Calculated properties

Crystal, Space group, Case, Functional, Remark, Energy of substitution [eV]
BaNi2Ge, "P63/mmc, #194", "Sn_{Ge} center, substitution level 1/8", vdW-DF2, doubtful: it includes the strain energy of another functional's geometry, 0.47